DFT results

Q: What does hybrid DFT (HSE06) give for rhombohedral RbInBiH (space group R3m)?
A: The calculated Eg^dir is 0.47 eV and the calculated band gap including spin-orbit coupling is 0.00 eV.